Simulation summary

- zinc-blende GaP (F-43m), vacancy of Ga next to interstitial H, charge 0, spin 1, about C3v symmetry, nucleus: H with 1 P at 1.41 Å, part of the defect, 2.86 Å from the atom with the most spin: PBEsol on HSE06 geometries isotropic ¹H hyperfine coupling a -0.21 MHz, axial ¹H hyperfine coupling b (A∥ = a + 2b) 0.58 MHz, net spin on the atom (in its Voronoi cell) 0.033 electrons